Simulation summary

* orthorhombic Cd5S3SeTe (Imm2): SCAN conduction-band effective mass 0.11 mₑ